First-principles data

the reaction in which HF, acting with H3PO4, splits the Si–O bond of Si(CH3)2(OH)–OSi(OH)3 (a cluster model of a low-dielectric-constant organosilicate) in water (3 further explicit waters, etchant at 1 mol/L, its parts already together, associative path) was studied in B3LYP-D4/C-PCM (remark: this method missed its lab check), where its Gibbs energy rise at 25 °C (between the two points that set ωB97M-V's barrier) equals 65.9 kJ/mol.
Within B3LYP-D4/C-PCM, Si–O bond cleavage in SiF3-OTi(OH)3 (titanium silicate cluster model) by OH⁻ in aqueous solution (3 further explicit waters, etchant at 1 mol/L, associative path) (remark: this method missed its lab check; the metal has fewer neighbors than in many solids, so may react far more easily than its film; the metal may hold too few waters; forms with a further bridge, which can be much lower, were left out) is found to have a Gibbs energy rise at 25 °C (between the two points that set ωB97M-V's barrier) of 72.6 kJ/mol.